Computed values

| compound | case | functional | remark | ⁷¹Ga quadrupolar coupling constant C_Q [MHz] |
|---|---|---|---|---|
| amorphous InGaZnO4 (cooled at 270 K/ps) | Ga atom (bonded to 4 O; 2.96 Å from the defect) at an O vacancy holding one H (charge +1; as H on metal; the missing O was bonded to 2 In and 1 Zn; nearest metals Zn at 1.9 Å, In at 2.1 Å, In at 2.3 Å, Ga at 3.2 Å and Ga at 3.3 Å) | HSE06 on r²SCAN geometries | such values missed their lab check; a learned potential made the glass | -14.7 |